DFT results

Crystal	Space group	System	Method	ε⊥ (normal to the (001) plane) [%]
MoPt4	#87	ε_biax = -1% in the (001) plane	r²SCAN	1.108